Calculated properties

When [ScF4(H2O)2]⁻(aq) (octahedral, spin multiplicity 1) is calculated with B3LYP-D4/C-PCM with no outer waters, the shortest bond length from Sc to F is 1.960 Å, the longest bond length from Sc to F is 1.986 Å and the bond length from Sc to water is 2.316 Å.